Calculated properties

| Compound | Case | Functional | Mean coordination bond length ⟨Cd–O(carboxyl)⟩ [angstrom] | Mean bond length ⟨Cd–O_w⟩ [angstrom] | Number of hydrogen bonds donated to outer-sphere water molecules | H-bond count with outer waters (solute as acceptor) |
|---|---|---|---|---|---|---|
| [Cd(C3H2O4)(H2O)6] (solvent: water) | capped trigonal prismatic, singlet, ligand bound by 1 carboxyl O; ligand, in any protonation state: malonate | B3LYP-D4/C-PCM with 12 explicit outer waters | 2.409 | 2.422 | 8 | 8 |